Computed values

1. gas-phase dissociative electron attachment e⁻ + RhCp(CNMe) → Rh(CNMe)⁻ + Cp, CNMe: methyl isocyanide: B2GP-PLYP-D3(BJ)//ωB97X-D3(BJ) (remark: not checked against measurements; a ground state's spin is unsure) Eth (thermochemical, 0 K) 1.77 eV